DFT results

cubic SiSn [F-43m] by GGA-PBEsol => average volume per atom 27.0 Å³/atom
rhombohedral AlIn2O6Sc [R3], -2.4% biaxial strain in the (0001) plane by MACE-MPA-0+D3(BJ) (machine-learned potential) => average volume per atom 11.1 Å³/atom
trigonal AgAlCu2 [P-3m1], on the lattice of NiAgCu2 by GGA-PBEsol => avg. NN distance rNN 2.539 Å, average nearest-neighbor distance at the 12-coordinate Al site 2.568 Å
cubic CuMoTi [F-43m], on the lattice of TiMoAl by WC => density of states within about 0.2 eV of the Fermi energy 1.119 states/eV per atom, mean Fermi velocity ⟨vF⟩ 1.765 10⁵ m/s, spin polarisation in the vicinity of the Fermi level -31.61 %, largest local magnetic moment (spin contribution) 1.165 Bohr magnetons
tetragonal Ge2PdSrZn [I-4m2], +3% uniaxial strain along [100], other dimensions held by GGA-PBEsol => density of states within about 0.2 eV of the Fermi energy 0.336 states/eV per atom, ΔE vs. the undeformed cell 7.884 meV atom⁻¹, uniaxial stress (+ tensile, − compressive) 4.025 GPa
hexagonal Li2NbNi3O8 [P6_3mc], -4.5% biaxial strain in the (0001) plane by GGA-PBE => largest local magnetic moment (spin contribution) 0.704 Bohr magnetons, ΔE vs. the undeformed cell 35.42 meV atom⁻¹, mean biaxial stress (tension positive) -13.10 GPa
trigonal Ge3Sn [P-3m1], -0.8% biaxial strain in the (0001) plane by DFT-LDA => average volume per atom 24.2 Å³/atom
trigonal SSeZn2 [P3m1], +1% uniaxial strain along [11-20] by GGA-PBE => unit-cell parameter a 3.947 Å, lattice parameter c 6.473 Å, ρ_calc 4.567 g cm⁻³, avg. NN distance rNN 2.392 Å, distance from zinc to the closest atom in its first coordination shell 2.361 Å, maximum distance from Zn to its first-shell neighbors 2.489 Å